{"compound": "In3Al2PSb4", "space_group": "R3m", "method": "GAM", "atomic volume [Å3/atom]": 32.8}
{"compound": "HfSnPtSe6", "space_group": "Cm", "method": "TASK", "electron effective mass [mₑ]": 0.83}
{"compound": "linzhiite (iron disilicide)", "system": "(001) plane strained biaxially by -2.4%", "method": "PBEsol+DMFT", "calculated bandgap energy [eV]": 0.00, "observed": "unstrained FeSi2 (β, Cmce): band gap 0.85 eV (direct)"}
{"compound": "Ge3SnTe4", "space_group": "I-42m", "method": "r2SCAN", "remark": "doubtful: it relaxed to a cell whose proportions differ from the given one's by over 8%", "ΔHf [eV per atom]": 0.17}
{"compound": "intermetallic Mg2Y3Li", "space_group": "P4/mmm", "method": "PBEsol", "atomic volume [Å3/atom]": 26.0}
{"compound": "La4N3 (lanthanum nitride)", "space_group": "Pm-3m", "method": "PBEsol", "remark": "without LO-TO splitting", "top zone-centre optical mode [cm-1]": 276}
{"compound": "Rb2NaInI4 (rubidium sodium indium iodide)", "space_group": "P2/m", "system": "(100) plane strained biaxially by -1.5%", "method": "HSE06", "calculated bandgap energy [eV]": 3.46}
{"compound": "Ga2AlB2Sb5", "space_group": "Cm", "method": "MACE-MPA-0 (machine-learned potential)", "softest optical mode frequency at q = 0 (negative if unstable) [cm-1]": 40.42}
{"compound": "Cd5ZnS3Se3", "space_group": "R3", "method": "PBEsol", "electron effective mass [mₑ]": 0.09}
{"compound": "BiTeH", "space_group": "P-1", "method": "r2SCAN+rVV10", "atomic volume [Å3/atom]": 29.3}
{"compound": "Sr2Ge3Al5", "space_group": "P-4m2", "method": "PET-MAD-S 1.6 (machine-learned potential)", "atomic volume [Å3/atom]": 22.1}
{"compound": "BaGeAs2O8", "space_group": "C2/m", "method": "PBEsol", "softest optical mode frequency at q = 0 (negative if unstable) [cm-1]": 53.16, "mean electronic dielectric constant ε∞": 3.397, "directionally averaged long-wavelength refractive index": 1.843}
{"compound": "In2Sb2SeSTe4", "space_group": "P2/m", "method": "LDA", "softest optical mode frequency at q = 0 (negative if unstable) [cm-1]": 24.74}
{"compound": "intermetallic RuAl3", "space_group": "C2/c", "method": "PET-OMAD-S (machine-learned potential)", "atomic volume [Å3/atom]": 14.8}
{"compound": "Hf2PtS5Se", "space_group": "P3m1", "system": "uniaxial strain ε = +2% along [1-100]", "method": "HSE06+D3(BJ)", "atomic volume [Å3/atom]": 20.5}
{"compound": "HgZn4SSe4", "space_group": "R3m", "system": "(10-10) plane strained biaxially by -0.5%", "method": "r2SCAN", "softest optical mode frequency at q = 0 (negative if unstable) [cm-1]": 21.08}